Relaxed structures from a DFT study of interstitial H near the interface of amorphous Al2O3 on bixbyite In2O3(001)

They can include metastable forms and reference structures, such as a clean host or a free molecule. Learned potentials proposed many of the starting structures, and made any amorphous part.

A periodic cell (Al44HIn48O138, charge +1), relaxed in r2SCAN:
231
Lattice="10.1571 0 0 0 10.1571 0 0 0 26.5713" pbc="T T T"
O 6.493 4.038 0.128
O 1.971 4.536 0.278
O 3.882 9.486 0.349
In 2.683 7.782 0.946
In 7.881 2.704 1.111
In 0.087 4.975 1.075
In 7.602 7.764 1.136
In 0.218 9.842 1.06
In 5.296 0.585 1.244
In 2.709 2.797 1.233
In 5.347 5.44 1.251
O 9.318 1.249 2.091
O 1.199 6.446 2.147
O 6.308 9.104 2.133
O 4.203 4.044 2.237
O 4.006 6.801 2.334
O 1.72 9.176 2.416
O 3.665 1.345 2.55
O 8.744 4.142 2.48
O 6.791 6.347 2.526
O 9.074 8.667 2.468
O 6.508 1.749 2.626
O 1.377 3.639 2.686
In 7.825 0.126 3.312
In 2.656 5.254 3.31
In 0.478 7.769 3.647
In 9.978 2.677 3.67
In 5.513 7.765 3.659
In 4.916 2.681 3.76
In 2.662 0.157 3.987
In 7.787 5.226 4.052
O 1.344 1.703 4.832
O 6.437 3.685 4.828
O 9.105 6.809 4.801
O 3.999 8.717 4.772
O 8.741 1.267 4.864
O 3.654 4.149 4.918
O 1.734 6.358 4.893
O 6.787 9.193 4.852
O 6.303 6.441 5.244
O 1.251 9.107 5.218
O 4.094 1.337 5.284
O 9.206 4.029 5.258
In 0.147 0.492 6.21
In 2.677 2.71 6.215
In 7.774 2.689 6.208
In 5.211 4.903 6.242
In 0.162 5.581 6.209
In 2.666 7.774 6.225
In 7.747 7.777 6.194
In 5.222 9.956 6.196
O 6.334 1.349 7.169
O 1.264 4.05 7.212
O 9.175 9.114 7.17
O 4.091 6.432 7.261
O 6.789 4.108 7.548
O 8.731 6.354 7.542
O 1.711 1.28 7.577
O 9.103 1.721 7.638
O 6.403 8.741 7.628
O 3.638 9.201 7.562
O 4.012 3.662 7.689
O 1.34 6.81 7.674
In 7.746 0.157 8.385
In 2.676 5.24 8.454
In 0.491 2.697 8.742
In 5.56 2.664 8.74
In 9.923 7.777 8.742
In 4.859 7.807 8.766
In 2.662 0.166 9.096
In 7.777 5.222 9.053
O 6.405 6.792 9.818
O 6.769 1.245 9.942
O 4.003 1.723 9.931
O 9.106 3.649 9.857
O 1.292 8.765 9.873
O 8.694 9.2 9.93
O 1.701 4.132 9.991
O 3.635 6.377 10.085
O 1.23 1.358 10.348
O 6.372 4.011 10.268
O 9.159 6.428 10.333
O 4.057 9.133 10.349
In 5.279 5.513 11.201
In 5.172 0.527 11.335
In 2.659 2.67 11.325
In 7.774 2.68 11.257
In 0.097 4.866 11.286
In 2.597 7.828 11.276
In 7.693 7.789 11.259
In 0.084 9.999 11.289
O 4.083 4.103 12.174
O 1.204 6.406 12.35
O 6.266 9.128 12.26
O 9.153 1.366 12.37
O 6.395 1.824 12.632
O 8.696 4.124 12.623
O 6.665 6.368 12.594
O 9.057 8.761 12.625
O 1.288 3.591 12.723
O 1.65 9.193 12.664
O 3.604 1.327 12.839
O 3.781 7.083 13.034
In 7.665 0.151 13.435
In 2.6 5.146 13.406
H 3.294 7.439 13.805
In 0.353 7.755 13.798
In 4.913 2.731 13.883
In 9.934 2.712 13.935
In 5.628 7.786 13.981
In 7.834 5.295 14.146
In 2.544 0.094 14.287
O 3.761 4.204 14.811
O 8.873 6.984 14.845
O 7.029 9.003 14.932
O 4.159 9.038 14.986
O 1.045 1.426 15.083
O 6.696 3.568 15.1
O 8.671 1.148 15.2
O 5.788 1.225 15.201
O 2.167 6.326 15.226
O 9.327 4.186 15.317
O 6.092 6.131 15.257
O 1.092 8.914 15.431
Al 7.23 1.994 15.8
Al 8.034 8.079 15.987
Al 4.761 0.13 16.103
Al 10.141 0.187 16.108
O 3.325 1.162 16.243
Al 6.052 4.746 16.297
Al 3.06 4.929 16.297
O 1.583 3.889 16.397
Al 1.91 2.11 16.73
Al 0.028 4.772 16.727
Al 1.667 7.3 16.679
O 9.152 9.077 16.946
O 4.629 4.105 17.117
O 0.097 6.51 17.171
O 7.489 4.87 17.404
O 7.075 7.59 17.363
O 0.634 1.091 17.539
O 7.287 2.061 17.556
O 2.837 6.122 17.636
O 5.571 9.885 17.585
O 1.47 8.505 18.024
O 9.766 3.93 18.318
Al 8.005 3.45 18.44
Al 7.614 6.316 18.421
Al 9.876 8.155 18.392
O 2.453 2.799 18.451
Al 4.176 3.209 18.569
Al 5.86 8.286 18.59
Al 6.503 0.81 18.722
O 4.143 7.987 18.973
Al 0.767 0.721 19.285
O 5.006 1.811 19.369
Al 1.101 3.603 19.36
Al 3.342 6.217 19.406
O 6.224 6.597 19.405
Al 2.61 8.724 19.358
O 8.923 6.959 19.46
O 6.826 9.407 19.601
O 9.752 9.551 19.621
O 6.928 3.919 19.724
O 4.289 4.573 19.662
O 2.469 0.28 19.757
O 7.72 1.46 20.02
O 0.315 2.208 20.178
O 1.881 4.903 20.245
O 2.106 7.34 20.306
Al 5.952 5.33 20.609
Al 8.241 9.848 20.668
Al 3.946 1.023 20.777
Al 6.509 2.578 20.924
O 4.3 6.275 21.219
Al 8.582 6.796 21.271
Al 3.714 4.252 21.435
O 3.116 2.491 21.51
Al 9.294 2.285 21.586
Al 1.671 6.18 21.649
O 5.556 1.234 21.731
O 7.322 5.689 21.741
O 5.466 3.954 21.796
O 7.91 8.385 21.803
O 3.751 9.51 21.77
O 9.181 0.553 22.019
O 10.064 6.128 22.015
O 7.781 2.963 22.104
Al 4.004 7.733 22.201
O 0.172 3.406 22.518
O 2.512 4.691 22.693
Al 1.851 2.872 22.827
O 1.504 0.988 22.942
O 2.413 7.367 22.867
Al 6.954 4.246 23.093
Al 2.946 0.009 23.203
Al 6.957 8.306 23.349
Al 0.018 0.089 23.403
Al 9.97 4.968 23.416
Al 5.747 1.198 23.48
O 5.233 7.754 23.494
O 0.123 8.585 23.956
O 6.917 10.034 23.981
O 4.122 0.936 24.121
O 6.181 2.742 24.165
O 8.445 4.679 24.178
O 6.135 5.404 24.172
O 7.963 7.384 24.44
Al 1.769 7.721 24.543
O 1.683 3.164 24.609
O 0.87 5.888 24.571
O 2.507 9.368 24.66
O 9.507 1.07 24.782
Al 4.846 6.377 24.892
Al 2.344 4.888 25.163
O 4.126 4.603 25.318
Al 7.501 5.804 25.267
Al 7.94 0.367 25.376
Al 9.461 7.784 25.396
O 3.149 6.828 25.452
Al 0.485 2.266 25.575
Al 5.285 3.284 25.577
Al 3.243 0.488 25.75
O 6.035 6.749 26.294
O 0.889 8.088 26.33
O 8.622 9.16 26.31
O 4.234 2.022 26.435
O 1.606 1.185 26.532
O 6.955 1.184 26.519
O 8.803 6.351 26.548
O 9.605 3.238 26.56

A periodic cell (Al44HIn48O138, net moment 1 μB), relaxed in r2SCAN:
231
Lattice="10.1571 0 0 0 10.1571 0 0 0 26.5713" pbc="T T T"
O 6.492 4.037 0.121
O 1.961 4.522 0.257
O 3.88 9.479 0.344
In 2.677 7.774 0.944
In 7.876 2.7 1.113
In 0.086 4.967 1.073
In 7.601 7.76 1.137
In 0.212 9.837 1.059
In 5.29 0.58 1.246
In 2.705 2.797 1.229
In 5.345 5.44 1.252
O 9.314 1.248 2.087
O 1.198 6.444 2.133
O 6.309 9.103 2.129
O 4.2 4.04 2.225
O 4.005 6.799 2.329
O 1.719 9.175 2.405
O 3.66 1.346 2.541
O 8.739 4.142 2.475
O 6.791 6.345 2.519
O 9.073 8.666 2.462
O 6.503 1.748 2.621
O 1.368 3.642 2.673
In 7.825 0.128 3.319
In 2.654 5.252 3.311
In 0.479 7.768 3.645
In 9.975 2.681 3.677
In 5.516 7.767 3.664
In 4.914 2.684 3.761
In 2.66 0.161 3.986
In 7.789 5.231 4.055
O 1.346 1.71 4.825
O 6.44 3.687 4.823
O 9.103 6.817 4.795
O 3.999 8.73 4.751
O 6.787 9.198 4.849
O 8.74 1.277 4.862
O 3.654 4.146 4.902
O 1.728 6.364 4.874
O 6.315 6.445 5.231
O 1.247 9.117 5.203
O 4.095 1.341 5.273
O 9.205 4.038 5.254
In 0.151 0.502 6.219
In 2.682 2.712 6.222
In 7.774 2.702 6.226
In 5.216 4.907 6.239
In 0.155 5.593 6.216
In 2.669 7.784 6.213
In 7.75 7.785 6.206
In 5.223 9.971 6.204
O 6.332 1.368 7.175
O 1.264 4.056 7.2
O 4.095 6.447 7.193
O 9.179 9.126 7.169
O 8.727 6.365 7.545
O 3.637 9.213 7.54
O 1.714 1.287 7.573
O 9.111 1.734 7.636
O 6.795 4.13 7.554
O 1.333 6.823 7.64
O 6.404 8.755 7.62
O 4.02 3.67 7.67
In 7.746 0.173 8.397
In 2.678 5.251 8.433
In 0.496 2.713 8.756
In 5.566 2.707 8.773
In 4.856 7.801 8.752
In 9.945 7.79 8.754
In 2.671 0.172 9.101
In 7.766 5.253 9.086
O 6.412 6.831 9.829
O 6.787 1.287 9.941
O 4.01 1.738 9.926
O 9.11 3.671 9.862
O 1.322 8.767 9.873
O 8.712 9.22 9.925
O 1.711 4.135 9.981
O 3.626 6.394 9.96
O 1.242 1.379 10.341
O 6.364 4.069 10.299
O 9.189 6.443 10.323
O 4.082 9.159 10.318
In 5.187 0.54 11.329
In 2.673 2.683 11.345
In 7.779 2.721 11.279
In 0.133 4.885 11.296
In 5.248 5.607 11.271
In 2.67 7.835 11.302
In 7.722 7.799 11.273
In 0.099 10.019 11.284
O 4.134 4.036 12.166
O 6.279 9.14 12.233
O 1.231 6.436 12.327
O 9.168 1.383 12.375
O 6.417 1.822 12.636
O 8.752 4.126 12.639
O 6.807 6.37 12.602
O 9.083 8.779 12.632
O 1.653 9.26 12.619
O 4.046 6.866 12.663
O 3.622 1.311 12.848
O 1.352 3.652 12.751
In 7.669 0.141 13.434
In 2.725 5.266 13.375
In 0.397 7.772 13.783
In 4.921 2.746 13.86
In 9.989 2.731 13.923
In 5.535 7.753 13.92
H 2.679 7.717 14.102
In 7.878 5.321 14.152
In 2.558 0.066 14.281
O 3.816 4.259 14.815
O 8.927 6.997 14.871
O 6.989 8.969 14.89
O 4.185 9.06 14.994
O 1.064 1.417 15.09
O 6.718 3.581 15.086
O 8.681 1.134 15.206
O 5.804 1.251 15.21
O 9.339 4.168 15.34
O 2.09 6.231 15.286
O 6.106 6.155 15.254
O 1.086 8.918 15.459
Al 7.255 2.012 15.79
Al 8.006 8.079 15.957
Al 4.786 0.147 16.099
Al 10.13 0.182 16.104
O 3.345 1.161 16.276
Al 6.03 4.748 16.259
Al 3.056 4.91 16.302
O 1.598 3.856 16.434
Al 1.915 2.082 16.737
Al 0.055 4.772 16.727
Al 1.655 7.29 16.692
O 9.129 9.072 16.944
O 4.634 4.089 17.124
O 0.095 6.503 17.218
O 7.466 4.873 17.396
O 7.067 7.6 17.362
O 0.629 1.078 17.544
O 7.307 2.06 17.558
O 5.584 9.893 17.589
O 2.854 6.117 17.65
O 1.458 8.499 18.036
O 9.766 3.935 18.326
Al 8.003 3.47 18.418
Al 7.596 6.317 18.406
Al 9.857 8.142 18.377
O 2.457 2.772 18.481
Al 4.177 3.196 18.566
Al 5.859 8.293 18.58
Al 6.521 0.808 18.719
O 4.145 7.999 18.983
Al 0.76 0.705 19.283
O 5.019 1.809 19.383
Al 1.099 3.586 19.362
Al 3.38 6.226 19.402
O 6.206 6.586 19.398
Al 2.599 8.714 19.36
O 8.898 6.955 19.462
O 6.823 9.4 19.606
O 9.745 9.535 19.626
O 6.934 3.906 19.724
O 4.29 4.563 19.662
O 2.461 0.266 19.77
O 7.723 1.442 20.041
O 0.307 2.191 20.179
O 1.884 4.865 20.28
O 2.114 7.317 20.305
Al 5.948 5.31 20.599
Al 8.237 9.833 20.67
Al 3.941 1.012 20.775
Al 6.496 2.563 20.917
O 4.299 6.267 21.218
Al 8.569 6.784 21.264
Al 3.692 4.242 21.425
O 3.109 2.476 21.517
Al 9.271 2.269 21.57
Al 1.665 6.165 21.645
O 5.546 1.22 21.737
O 7.311 5.676 21.739
O 5.453 3.942 21.791
O 7.901 8.371 21.807
O 3.745 9.497 21.775
O 9.172 0.539 22.025
O 10.055 6.117 22.008
O 7.765 2.95 22.107
Al 3.995 7.722 22.198
O 0.157 3.391 22.512
O 2.512 4.677 22.715
Al 1.837 2.857 22.821
O 1.497 0.974 22.943
O 2.405 7.354 22.865
Al 6.94 4.237 23.086
Al 2.941 0 23.203
Al 6.948 8.295 23.349
Al 0.011 0.079 23.403
Al 9.957 4.955 23.407
Al 5.739 1.189 23.481
O 5.224 7.744 23.494
O 0.114 8.574 23.953
O 6.908 10.024 23.984
O 4.117 0.924 24.124
O 6.172 2.733 24.166
O 8.434 4.669 24.174
O 6.126 5.395 24.169
O 7.954 7.373 24.439
Al 1.76 7.711 24.541
O 1.672 3.146 24.603
O 0.857 5.876 24.563
O 2.499 9.359 24.659
O 9.501 1.059 24.785
Al 4.837 6.367 24.89
Al 2.336 4.871 25.139
O 4.119 4.594 25.314
Al 7.491 5.792 25.267
Al 7.933 0.358 25.377
O 3.141 6.819 25.446
Al 9.454 7.772 25.393
Al 0.477 2.256 25.575
Al 5.279 3.279 25.577
Al 3.237 0.48 25.75
O 6.026 6.743 26.288
O 0.882 8.078 26.323
O 8.616 9.151 26.305
O 4.23 2.016 26.432
O 1.601 1.176 26.529
O 6.95 1.18 26.518
O 8.796 6.342 26.545
O 9.596 3.231 26.555

A periodic cell (Al44HIn48O138, net moment 1 μB), relaxed in r2SCAN:
231
Lattice="10.1571 0 0 0 10.1571 0 0 0 26.5713" pbc="T T T"
O 6.518 4.059 0.09
O 1.97 4.518 0.256
O 3.893 9.473 0.331
In 2.684 7.775 0.952
In 7.886 2.706 1.11
In 0.098 4.966 1.081
In 7.616 7.762 1.144
In 0.22 9.839 1.064
In 5.296 0.577 1.245
In 2.715 2.796 1.233
In 5.36 5.441 1.256
O 9.32 1.253 2.073
O 1.211 6.451 2.124
O 6.32 9.105 2.119
O 4.215 4.036 2.212
O 4.018 6.798 2.322
O 1.732 9.177 2.393
O 3.671 1.345 2.53
O 8.746 4.147 2.464
O 6.804 6.348 2.512
O 9.086 8.671 2.454
O 6.513 1.755 2.605
O 1.375 3.651 2.665
In 7.834 0.134 3.316
In 2.667 5.257 3.309
In 0.489 7.772 3.643
In 9.984 2.686 3.672
In 5.524 7.772 3.662
In 4.928 2.687 3.756
In 2.669 0.167 3.98
In 7.8 5.236 4.051
O 4.007 8.739 4.741
O 1.357 1.717 4.814
O 6.451 3.693 4.812
O 9.111 6.822 4.785
O 6.795 9.205 4.839
O 8.75 1.282 4.853
O 3.666 4.153 4.892
O 1.738 6.369 4.867
O 9.217 4.042 5.243
O 6.323 6.452 5.222
O 1.255 9.123 5.192
O 4.103 1.35 5.263
In 0.162 0.51 6.208
In 2.69 2.72 6.211
In 7.783 2.709 6.213
In 5.225 4.916 6.228
In 0.166 5.597 6.205
In 2.679 7.794 6.2
In 7.76 7.791 6.194
In 5.232 9.98 6.192
O 6.338 1.377 7.168
O 1.272 4.064 7.195
O 4.107 6.456 7.192
O 9.19 9.133 7.156
O 6.803 4.136 7.545
O 8.742 6.373 7.538
O 3.647 9.225 7.532
O 1.72 1.299 7.569
O 9.117 1.745 7.629
O 1.35 6.833 7.631
O 6.418 8.763 7.611
O 4.024 3.679 7.664
In 7.756 0.183 8.373
In 2.688 5.264 8.417
In 0.499 2.727 8.742
In 4.867 7.813 8.732
In 9.965 7.804 8.726
In 5.571 2.713 8.751
In 2.681 0.186 9.087
In 7.784 5.251 9.066
O 6.419 6.827 9.814
O 6.793 1.284 9.937
O 4.018 1.757 9.934
O 9.124 3.686 9.867
O 1.333 8.776 9.874
O 8.726 9.236 9.909
O 1.718 4.167 9.98
O 3.63 6.403 9.973
O 1.253 1.398 10.343
O 6.369 4.066 10.292
O 9.215 6.462 10.317
O 4.093 9.166 10.31
In 5.242 5.606 11.232
In 7.737 7.807 11.214
In 5.2 0.542 11.295
In 2.676 2.723 11.318
In 7.783 2.719 11.252
In 0.153 4.923 11.289
In 2.681 7.846 11.294
In 0.112 10.026 11.256
O 4.143 4.064 12.186
O 6.277 9.127 12.218
O 9.178 1.39 12.374
O 1.233 6.463 12.427
O 6.422 1.808 12.641
O 8.742 4.147 12.618
O 6.827 6.355 12.566
O 9.064 8.795 12.607
O 1.681 9.241 12.62
O 1.365 3.691 12.747
O 4.033 6.9 12.708
O 3.605 1.333 12.86
In 7.675 0.13 13.402
In 2.745 5.299 13.405
In 4.92 2.764 13.824
In 5.628 7.69 13.819
In 0.356 7.836 13.793
In 9.953 2.792 13.862
In 7.878 5.322 14.136
In 2.4 0.253 14.222
O 3.768 4.215 14.834
O 8.895 7.018 14.876
O 6.918 8.963 14.886
O 4.065 8.954 15.046
O 0.977 1.594 15.124
O 6.681 3.53 15.088
O 8.601 1.101 15.207
O 5.691 1.2 15.21
O 6.101 6.115 15.243
O 9.292 4.168 15.329
H 3.487 8.212 15.316
O 0.982 9.156 15.296
O 2.39 6.461 15.403
Al 7.165 1.949 15.778
Al 7.968 8.092 15.953
Al 4.684 0.148 16.148
Al 10.051 0.247 16.082
O 3.228 1.112 16.248
Al 6.053 4.715 16.264
Al 3.103 4.902 16.333
O 1.576 3.933 16.429
Al 1.848 2.132 16.73
Al 10.132 4.707 16.745
Al 1.689 7.06 16.925
O 9.106 9.073 16.936
O 4.649 4.079 17.144
O 0.067 6.424 17.211
O 7.479 4.842 17.405
O 7.046 7.581 17.359
O 0.584 1.094 17.549
O 7.238 2.027 17.545
O 5.515 9.856 17.595
O 2.828 5.965 17.802
O 1.444 8.437 18.028
O 9.736 3.877 18.34
Al 7.969 3.409 18.434
Al 7.595 6.299 18.402
Al 9.815 8.187 18.374
O 2.432 2.787 18.462
Al 4.159 3.192 18.589
Al 5.835 8.254 18.591
Al 6.472 0.784 18.72
O 4.115 7.963 18.972
Al 0.747 0.724 19.286
O 4.971 1.772 19.367
Al 1.089 3.596 19.381
O 6.195 6.556 19.387
Al 2.579 8.693 19.38
Al 3.373 6.186 19.507
O 8.892 6.969 19.45
O 6.804 9.38 19.594
O 9.733 9.551 19.618
O 6.899 3.88 19.722
O 4.284 4.524 19.716
O 2.441 0.252 19.753
O 7.693 1.432 20.007
O 0.313 2.196 20.205
O 1.866 4.864 20.311
O 2.102 7.311 20.341
Al 5.954 5.292 20.61
Al 8.218 9.839 20.668
Al 3.937 0.993 20.781
Al 6.513 2.55 20.935
O 4.311 6.269 21.229
Al 8.573 6.787 21.267
O 3.115 2.454 21.532
Al 3.72 4.2 21.476
Al 9.309 2.273 21.617
O 5.555 1.208 21.731
O 7.325 5.665 21.722
Al 1.659 6.152 21.687
O 5.474 3.929 21.817
O 7.894 8.373 21.799
O 3.733 9.492 21.765
O 9.166 0.537 22.02
O 10.048 6.113 22.021
O 7.788 2.947 22.102
Al 3.997 7.721 22.218
O 0.176 3.4 22.541
O 2.536 4.663 22.733
Al 1.849 2.847 22.847
O 1.487 0.967 22.929
O 2.41 7.345 22.882
Al 6.947 4.225 23.102
Al 2.932 10.154 23.202
Al 0.006 0.068 23.405
Al 9.946 4.958 23.431
Al 6.954 8.292 23.357
Al 5.74 1.179 23.485
O 5.229 7.755 23.496
O 0.113 8.563 23.943
O 6.917 10.023 23.98
O 4.113 0.923 24.108
O 6.176 2.728 24.157
O 8.425 4.656 24.183
O 6.127 5.404 24.15
O 7.96 7.358 24.43
O 1.698 3.126 24.616
O 0.869 5.859 24.558
Al 1.762 7.708 24.562
O 2.497 9.359 24.656
O 9.506 1.062 24.775
Al 4.84 6.359 24.898
Al 2.351 4.865 25.147
O 4.132 4.586 25.308
Al 7.48 5.78 25.286
Al 7.939 0.363 25.379
O 3.147 6.81 25.444
Al 9.45 7.77 25.395
Al 0.487 2.249 25.584
Al 5.291 3.271 25.581
Al 3.24 0.48 25.752
O 6.03 6.741 26.28
O 0.887 8.066 26.306
O 8.619 9.153 26.296
O 4.237 2.012 26.421
O 1.608 1.166 26.527
O 6.947 1.197 26.5
O 9.604 3.236 26.543
O 8.8 6.343 26.54

A periodic cell (Al44HIn48O138, charge -1), relaxed in r2SCAN:
231
Lattice="10.1571 0 0 0 10.1571 0 0 0 26.5713" pbc="T T T"
O 6.507 4.059 0.087
O 1.963 4.516 0.25
O 3.888 9.478 0.322
In 2.679 7.779 0.95
In 7.88 2.706 1.106
In 0.094 4.965 1.088
In 7.614 7.762 1.141
In 0.217 9.842 1.061
In 5.294 0.578 1.241
In 2.713 2.796 1.235
In 5.361 5.443 1.259
O 9.316 1.254 2.065
O 1.209 6.451 2.125
O 6.313 9.103 2.114
O 4.212 4.036 2.213
O 4.014 6.799 2.314
O 9.084 8.669 2.449
O 1.728 9.177 2.39
O 3.667 1.341 2.527
O 8.74 4.143 2.461
O 6.805 6.347 2.512
O 6.51 1.753 2.599
O 1.371 3.652 2.662
In 7.828 0.128 3.314
In 2.667 5.257 3.315
In 0.484 7.767 3.648
In 9.983 2.678 3.672
In 5.518 7.766 3.664
In 4.924 2.68 3.759
In 2.669 0.157 3.986
In 7.794 5.226 4.055
O 8.749 1.268 4.848
O 1.354 1.706 4.811
O 6.448 3.683 4.812
O 9.107 6.81 4.784
O 3.998 8.721 4.754
O 6.79 9.194 4.837
O 3.662 4.147 4.898
O 1.736 6.361 4.878
O 9.217 4.029 5.241
O 6.309 6.441 5.226
O 1.252 9.109 5.198
O 4.102 1.338 5.264
In 0.155 0.491 6.21
In 2.685 2.71 6.215
In 7.78 2.692 6.209
In 5.217 4.908 6.242
In 0.169 5.58 6.211
In 2.672 7.778 6.225
In 7.754 7.778 6.194
In 5.226 9.961 6.198
O 6.34 1.352 7.165
O 1.271 4.049 7.207
O 9.184 9.113 7.167
O 4.099 6.438 7.251
O 6.795 4.111 7.539
O 8.741 6.351 7.531
O 1.717 1.279 7.565
O 9.109 1.723 7.628
O 6.412 8.742 7.618
O 3.647 9.208 7.552
O 4.017 3.663 7.678
O 1.35 6.813 7.666
In 7.753 0.158 8.385
In 2.684 5.242 8.458
In 0.496 2.698 8.74
In 5.562 2.664 8.738
In 9.935 7.778 8.742
In 4.87 7.807 8.762
In 7.789 5.22 9.046
In 2.67 0.169 9.092
O 6.419 6.789 9.814
O 6.777 1.241 9.95
O 4.01 1.728 9.938
O 9.114 3.65 9.861
O 1.298 8.77 9.878
O 8.7 9.205 9.935
O 1.71 4.134 10
O 3.645 6.372 10.092
O 1.235 1.363 10.347
O 6.385 4.002 10.269
O 9.169 6.434 10.337
O 4.066 9.132 10.349
In 5.292 5.506 11.191
In 5.181 0.524 11.328
In 2.664 2.67 11.325
In 7.788 2.675 11.255
In 0.108 4.874 11.283
In 2.603 7.827 11.271
In 7.696 7.789 11.251
In 0.089 10.005 11.282
O 4.104 4.097 12.194
O 6.264 9.124 12.275
O 9.171 1.369 12.391
O 1.209 6.408 12.369
O 6.413 1.819 12.65
O 8.71 4.124 12.638
O 6.669 6.37 12.608
O 9.052 8.765 12.637
O 1.308 3.593 12.747
O 1.647 9.195 12.679
O 3.612 1.328 12.86
O 3.775 7.101 13.068
In 7.675 0.15 13.428
In 2.62 5.156 13.4
H 3.28 7.469 13.828
In 0.346 7.758 13.792
In 4.922 2.747 13.866
In 9.944 2.722 13.933
In 5.628 7.798 13.975
In 7.843 5.308 14.14
In 2.548 0.1 14.279
O 3.78 4.229 14.83
O 8.876 6.991 14.881
O 7.017 9.024 14.948
O 4.15 9.046 15.019
O 1.055 1.429 15.109
O 6.71 3.578 15.112
O 8.678 1.146 15.226
O 5.777 1.25 15.231
O 9.335 4.191 15.339
O 6.097 6.156 15.279
O 2.158 6.318 15.252
O 1.093 8.907 15.456
Al 7.234 1.999 15.801
Al 8.022 8.094 15.991
Al 4.755 0.145 16.116
Al 10.137 0.192 16.113
O 3.329 1.172 16.302
Al 6.04 4.753 16.284
Al 3.058 4.951 16.299
O 1.592 3.898 16.433
Al 1.904 2.11 16.737
Al 0.04 4.79 16.731
Al 1.666 7.332 16.668
O 9.147 9.081 16.963
O 4.633 4.114 17.134
O 0.108 6.525 17.204
O 7.476 4.884 17.41
O 7.07 7.61 17.378
O 0.622 1.098 17.553
O 7.294 2.063 17.566
O 2.847 6.142 17.648
O 5.568 9.892 17.601
O 1.47 8.52 18.037
O 9.759 3.946 18.327
Al 8 3.47 18.425
Al 7.602 6.327 18.419
Al 9.878 8.145 18.389
O 2.448 2.791 18.475
Al 4.17 3.205 18.564
Al 5.853 8.296 18.593
Al 6.511 0.812 18.724
O 4.144 8 18.998
Al 0.762 0.715 19.286
O 5.011 1.816 19.379
Al 1.093 3.601 19.358
Al 3.342 6.221 19.407
O 6.212 6.596 19.407
Al 2.605 8.727 19.369
O 8.911 6.96 19.465
O 6.822 9.407 19.61
O 9.751 9.542 19.632
O 6.924 3.91 19.722
O 4.282 4.568 19.664
O 2.463 0.282 19.768
O 7.721 1.45 20.036
O 0.306 2.203 20.177
O 1.872 4.9 20.245
O 2.099 7.336 20.309
Al 5.945 5.319 20.601
Al 8.239 9.839 20.672
Al 3.941 1.022 20.776
Al 6.497 2.57 20.919
O 4.291 6.269 21.219
Al 8.573 6.79 21.27
Al 3.704 4.25 21.429
O 3.111 2.489 21.508
Al 9.275 2.276 21.573
O 5.547 1.227 21.731
O 7.315 5.679 21.73
Al 1.662 6.174 21.65
O 5.456 3.948 21.789
O 7.903 8.377 21.803
O 3.744 9.503 21.764
O 9.173 0.547 22.021
O 10.054 6.119 22.008
O 7.768 2.957 22.101
Al 3.995 7.728 22.198
O 0.157 3.4 22.502
O 2.501 4.687 22.682
Al 1.837 2.866 22.813
O 1.498 0.98 22.922
O 2.403 7.365 22.861
Al 6.944 4.24 23.089
Al 2.938 0.003 23.195
Al 0.015 0.085 23.401
Al 9.956 4.957 23.412
Al 6.951 8.299 23.351
Al 5.742 1.191 23.48
O 5.226 7.756 23.484
O 0.11 8.577 23.938
O 6.916 10.03 23.973
O 4.117 0.928 24.108
O 6.127 5.407 24.149
O 6.17 2.742 24.15
O 8.431 4.669 24.169
O 7.957 7.367 24.427
Al 1.758 7.716 24.545
O 1.674 3.156 24.586
O 0.863 5.876 24.55
O 2.495 9.366 24.648
O 9.507 1.071 24.771
Al 4.837 6.362 24.888
Al 2.339 4.882 25.146
O 4.119 4.589 25.28
Al 7.483 5.787 25.276
Al 7.941 0.367 25.372
O 3.141 6.813 25.429
Al 9.45 7.774 25.389
Al 0.486 2.266 25.573
Al 5.282 3.28 25.571
Al 3.239 0.488 25.745
O 6.023 6.741 26.274
O 0.887 8.071 26.3
O 8.619 9.157 26.29
O 4.234 2.021 26.416
O 1.61 1.181 26.51
O 6.945 1.198 26.491
O 9.598 3.243 26.537
O 8.798 6.347 26.533
